Hg3BeSTe3 in #38 / HSE06 hybrid DFT / calculated bandgap: 0.5 eV
SnCd3Se3Te in #38 / r2SCAN meta-GGA / formation enthalpy: -0.5 eV per atom
Tl2PdF3Cl in Amm2 / SevenNet-0 (machine-learned potential) / formation enthalpy: -1.4 eV per atom
CrBO4 in I-4 / PBEsol+DMFT / maximum PM-phase persistent d-shell moment: 0.976 μ_B / maximum short-time (τ = 0) d-shell moment: 1.808 μ_B / m*/m_band: 2.768
Y3La5Sb8 in #166, under biaxial strain of +1.5% in the (0001) plane / vdW-DF3-opt1 / ΔE vs. the undeformed cell: 3.467 meV atom⁻¹ / mean in-plane stress σ_∥ (positive = tensile): 1.235 GPa
Ti2PSb in #194, +1% uniaxial deformation along [11-20] / MVS / reflectance at 589 nm: 42.75 % / index of refraction at 589 nm: 3.029 / Im(ñ) at 589 nm: 2.220 / index of refraction at 193 nm: 1.902 / Im(ñ) at 193 nm: 1.968
C24H16S2 in #4, P = 1 GPa / rVV10 / d_max from S to its first coordination shell: 1.775 Å / volume change: -5.682 %
C4H4N6S2 in #15, P = 8 GPa / rVV10 (remark: doubtful: two programs disagree under rVV10) / m_e*: 2.72 m_0